1. ordered Ga₀.₁₂₅Al₀.₈₇₅N (space group Cm), substitutional molybdenum impurity at the gallium site (Mo_Ga), ordered phase of the alloy: r²SCAN (remark: the spin is unsure) unpaired electrons (charge +3) 0.0, unpaired electrons (charge +2) 1, unpaired electrons (charge +1) 2, unpaired electrons (charge -1) 4, unpaired electrons (charge -2) 5, local moment on the Mo atom (charge +2, in its PAW sphere) 0.80 μB
2. ferroelectric LiTaO3 (space group R3c), interstitial N: r²SCAN (remark: the spin is unsure; a lower state may be missing) unpaired electrons (charge +3) 0.0, unpaired electrons (charge +2) 1, unpaired electrons (charge 0) 1, unpaired electrons (charge -1) 0.0, unpaired electrons (charge -3) 0.0, local moment on the N atom (charge +2, in its PAW sphere) 0.55 μB
3. ZnInGaO4 (space group R3m), Nb on Ga's site: r²SCAN (remark: the spin is unsure) unpaired electrons (charge +2) 0.0, unpaired electrons (charge +1) 1
4. baddeleyite-type HfO₂, substitutional strontium impurity at the hafnium site (Sr_Hf): r²SCAN unpaired electrons (charge +2) 0.0, unpaired electrons (charge 0) 0.0, unpaired electrons (charge -1) 1, unpaired electrons (charge -2) 0.0
5. rutile SnO₂ (space group P4₂/mnm), chlorine at an interstitial site (Clᵢ): r²SCAN (remark: a lower state may be missing) unpaired electrons (charge +3) 0.0, unpaired electrons (charge +1) 0.0, unpaired electrons (charge 0) 1, unpaired electrons (charge -1) 0.0
6. α-AlF₃, substitutional carbon impurity at the fluorine site (C_F): r²SCAN (remark: the spin is unsure) unpaired electrons (charge -3) 0.0, local moment on the C atom (charge +2, in its PAW sphere) 0.48 μB, local moment on the C atom (charge 0, in its PAW sphere) 0.49 μB, local moment on the C atom (charge -1, in its PAW sphere) 0.84 μB, local moment on the C atom (charge -2, in its PAW sphere) 0.39 μB
7. ordered Ge₀.₂₅Si₀.₇₅ (space group P4̄m2), substitutional scandium impurity at the germanium site (Sc_Ge), ordered phase of the alloy: r²SCAN unpaired electrons (charge +1) 0.0, unpaired electrons (charge 0) 1, unpaired electrons (charge -1) 0.0, local moment on the Sc atom (charge 0, in its PAW sphere) 0.19 μB
8. cubic Y₂O₃, titanium at an interstitial site (Tiᵢ): r²SCAN (remark: the spin is unsure; a lower state may be missing) unpaired electrons (charge +4) 0.0, unpaired electrons (charge +3) 1, unpaired electrons (charge +2) 2, unpaired electrons (charge +1) 3, local moment on the Ti atom (charge +3, in its PAW sphere) 0.79 μB, local moment on the Ti atom (charge +2, in its PAW sphere) 1.46 μB
9. rutile TiO₂, substitutional zinc impurity at the titanium site (Zn_Ti): r²SCAN unpaired electrons (charge +1) 1, unpaired electrons (charge 0) 0.0, unpaired electrons (charge -2) 0.0
10. hafnon (HfSiO₄), chlorine at an interstitial site (Clᵢ): r²SCAN (remark: the spin is unsure; a lower state may be missing; the guest may have taken a host atom's site) unpaired electrons (charge -3) 0.0
11. BN (space group F4̄3m), phosphorus at an interstitial site (Pᵢ): r²SCAN (remark: the spin is unsure; a lower state may be missing) unpaired electrons (charge 0) 1
12. zinc-blende Ge₀.₅Si₀.₅ (space group F4̄3m), substitutional cadmium impurity at the silicon site (Cd_Si): r²SCAN unpaired electrons (charge 0) 0.0, unpaired electrons (charge -1) 1, unpaired electrons (charge -2) 0.0, local moment on the Cd atom (charge -1, in its PAW sphere) 0.06 μB